Calculated properties

According to r2SCAN meta-GGA, BaTiO3 in Cmc21 has a calculated smallest direct gap of 2.53 eV. Measurements on BaTiO3 (tetragonal, P4mm) find a smallest direct gap of 3.05 eV (single crystal, 298 K, from k^2 extrapolation, optical absorption edge). At the r2SCAN+U level, Li3Cr3V4O10 in C2/m shows a density ρ of 4.85 g/cm³. At the r2SCAN meta-GGA level, ReBe2 in P63/mmc shows a volume of 9.7 A^3/atom. According to r2SCAN meta-GGA, Os6GaB3 in P-6m2 has an elastic shear modulus of 193 GPa and an elastic modulus (E) of 487 GPa. At the r2SCAN meta-GGA level, LiZnSb (lithium zinc antimonide) in F-43m shows a density ρ of 5.05 g/cm³, a formation energy ΔEcp relative to the most competing phases of 6 meV per atom and an atomization energy per atom of 2.31 eV atom⁻¹. In experiments on LiZnSb (GaGeLi type, P63mc), the density is 5.222 g/cm³. According to r2SCAN+rVV10, Sc2Sb3Te3Br9 in P31m has a density ρ of 4.66 g/cm³, a formation energy ΔEcp relative to the most competing phases of 29 meV per atom and an atomization energy per atom of 3.31 eV atom⁻¹. According to HSE06 hybrid DFT, Ba2Ca(BO3)2 in C2/m has a calculated smallest direct gap of 6.37 eV. According to r2SCAN+rVV10, Mn5Fe2S8 in P-4 has an E_form of -0.89 eV atom⁻¹. At the r2SCAN meta-GGA level, Mn2Ni2AsP in P-4m2 shows a maximum on-site magnetic moment of 3.74 μ_B, a magnetisation μ0M of 1.11 T, an abs(P(EF)) of 98 % and an energy by which FM order is favored over the best competing order of 194 meV per magnetic atom. At the DFT (PBE) level, Ta4Co3 in I-43d shows a volume of 15.4 A^3/atom. According to r2SCAN meta-GGA, Mg3Ru2 in P4132 has an E_form of -0.14 eV atom⁻¹. At the HSE06 hybrid DFT level, MgSiF6 (magnesium hexafluorosilicate) in R-3 shows a calculated band gap of 10.41 eV. According to r2SCAN meta-GGA, Co3AlS8 in R-3 has a volume of 15.0 A^3/atom. According to r2SCAN+rVV10, RbCoGe2O6 in P-31m has an E_form of -1.66 eV atom⁻¹. According to DFT (PBE), Ca3GeN in Pm-3m has an elastic shear modulus of 36 GPa and an elastic modulus (E) of 89 GPa. At the DFT (PBE) level, Ca2Pt9Cu2B4 in P6/mmm shows an E_form of -0.46 eV atom⁻¹. At the PBEsol+U+V (U and V by linear response) level, FePS4 in C2/m (element: Fe) shows a maximum local magnetic moment (PBEsol+U+V) of 3.76 μ_B. According to DFT (PBEsol), FrRbHfF6 in Cm has an E_form of -3.39 eV atom⁻¹. According to r2SCAN meta-GGA, RaOs2O6 in Amm2 has a maximum on-site magnetic moment of 0.95 μ_B, a magnetisation μ0M of 0.00 T and an energy by which FM order is favored over the best competing order of -132 meV per magnetic atom. According to DFT (PBE), Sc2MnCo3 in R-3m has a total magnetic moment per atom of 0.54 μB per atom. According to DFT (PBE), ZrBH in Cmcm has a density ρ of 5.75 g/cm³, a formation energy ΔEcp relative to the most competing phases of 44 meV per atom, an atomization energy per atom of 5.66 eV atom⁻¹ and a D(EF) of 0.16 per eV per atom. At the r2SCAN meta-GGA level, MnAl5(PO4)6 in F222 shows a density ρ of 1.46 g/cm³, a formation energy ΔEcp relative to the most competing phases of 47 meV per atom and an atomization energy per atom of 5.77 eV atom⁻¹. At the r2SCAN meta-GGA level, K3P7S19 in P21 shows a high-frequency dielectric constant ε∞ (r2SCAN) of 4.78. At the r2SCAN meta-GGA level, Tl2Ba2O5 in Pnma shows an E_form of -1.77 eV atom⁻¹. At the r2SCAN meta-GGA level, KBaCu2S4 in Amm2 shows an E_form of -0.96 eV atom⁻¹. According to r2SCAN meta-GGA, TaPd6In in P4/mmm has a density ρ of 12.46 g/cm³, an atomization energy per atom of 4.91 eV atom⁻¹ and a D(EF) of 0.12 per eV per atom. At the r2SCAN meta-GGA level, ThCoAl2Ge in I4mm shows a calculated band gap of 0.00 eV. At the r2SCAN+U+rVV10 level, Cs3W2Cl9 in R3m shows a density ρ of 4.46 g/cm³ and a formation energy ΔEcp relative to the most competing phases of -15 meV per atom. According to DFT (PBE), EuIr4Si3 in P4/mmm has an E_form of -0.81 eV atom⁻¹. According to r2SCAN+rVV10, Rb2Cr3Te4 in Ibam has a total magnetic moment per atom of 1.33 μB per atom. At the r2SCAN+rVV10 level, PdPt2I6 in P21/c shows a calculated band gap of 1.10 eV. At the HSE06 hybrid DFT level, KAs2Te in C2/c shows a calculated smallest direct gap of 1.52 eV.